r2SCAN-L gives cubic HfTa3CN3 (space group Pm-3m) an average DOS within approximately ±0.2 eV of the Fermi level of 0.411 states/eV per atom.